Simulation summary

Q: What does DFT-HSE06 give for the (110) surface of Tl2WCl4Br2 (C2/m) (11.4 Å film) (remark: doubtful)?
A: The electron affinity is 4.6 eV.

Task: estimate the DFT-r2SCAN result for a (110)-oriented monoclinic AlInS2 surface (C2/m, #12) (5.1 Å film).
Answer: electron affinity 2.7 eV

Task: estimate the r2SCAN+D3(BJ)-ATM+SOC result for a (010)-oriented orthorhombic Cd3S2Te surface (Imm2, #44) (19.3 Å film).
Answer: electron affinity 4.3 eV

Task: estimate the optPBE-vdW result for a (110)-oriented monoclinic AgBaSbSe3 surface (P21/m, #11) (11.3 Å film).
Answer: electron affinity 3.3 eV

Q: What does DFT-PBEsol give for a (100)-oriented tetragonal In5P2As3 surface (I-4m2, #119) (8.5 Å film)?
A: The electron affinity is 4.0 eV.

Q: What does DFT-PBEsol give for a (100) thin film of ZrBaN2 (about 10 Å thick, with Pb for the outermost Ba)?
A: The electron affinity is 2.8 eV.

Q: What does DFT-r2SCAN give for a (11-20)-oriented trigonal RhNaRb2Cl6 surface (P-3m1, #164) (10.4 Å film)?
A: The electron affinity is 4.5 eV.

Q: What does DFT-HSE06 give for a (110)-oriented monoclinic V3CaO8 surface (C2/m, #12) (9.3 Å film)?
A: The electron affinity is 4.1 eV.

Task: estimate the HISS result for a (100)-oriented tetragonal CaRbF3 surface (P4/mbm, #127) (12.5 Å film).
Answer: electron affinity 1.1 eV

Q: What does r2SCAN+D4 give for a (100)-oriented tetragonal Zn2MgTe3 surface (I-4m2, #119) (8.7 Å film)?
A: The electron affinity is 3.2 eV.

Q: What does DFT-PBEsol give for the (10-10) surface of TlNO2 (P3121) (11.1 Å film)?
A: The electron affinity is 3.8 eV.

Task: estimate the BLYP result for Sn substituting for Si (Sn(Si)) in a sheet of SiTe2 (1 in 8) (remark: doubtful).
Answer: electron affinity 3.7 eV

Task: estimate the r2SCAN+SOC result for a (11-20)-oriented rhombohedral Al2Ga3PSb4 surface (R3m, #160) (8.5 Å film).
Answer: electron affinity 4.0 eV

Q: What does HISS+SOC give for the (100) surface of CaSnO3 (Pnma) (8.5 Å film)?
A: The electron affinity is 3.9 eV.

Q: What does WC give for a nanosheet of Mo5Se8Te2?
A: The electron affinity is 4.0 eV.

Task: estimate the SOGGA result for a nanosheet of AcFBrI (remark: doubtful).
Answer: electron affinity 3.0 eV

Task: estimate the DFT-PBEsol result for a (100)-oriented monoclinic BiTl5Se4 surface (C2/m, #12) (8.4 Å film).
Answer: electron affinity 3.9 eV

Q: What does DFT (LDA) give for a nanosheet of rhombohedral ZnPbTe2 (R3m, #160) (1 layer) (remark: doubtful)?
A: The electron affinity is 4.6 eV.

Q: What does BLYP give for a (001)-oriented monoclinic AuCsSe3 surface (C2/c, #15) (14.1 Å film)?
A: The electron affinity is 2.8 eV.

Q: What does DFT-r2SCAN give for a (010)-oriented monoclinic InBNP surface (Cm, #8) (6.0 Å film)?
A: The electron affinity is 3.9 eV.

Q: What does PBEsol+D3 give for the (100) surface of AgHg2AlSe4 (I-42m) (9.0 Å film)?
A: The electron affinity is 4.6 eV.

Task: estimate the DFT-HSE06 result for the (010) surface of HfGeN2O (Cc) (6.2 Å film) (remark: doubtful: the cells may differ in a second way, such as a distortion that only some of them made, so their differences needn't come from the stated change).
Answer: electron affinity 3.1 eV

Q: What does DFT-PBEsol give for a (010) thin film of PbInBa2P (about 10 Å thick (on the ordered crystal's own axes), with Al for the outermost In)?
A: The electron affinity is 2.9 eV.

Task: estimate the DFT-PBEsol result for a (100)-oriented orthorhombic GaInNSb surface (Pmn21, #31) (7.6 Å film).
Answer: electron affinity 4.1 eV